First-principles data

half-Heusler YPdSb | rSCAN | volume: 24 Å³/atom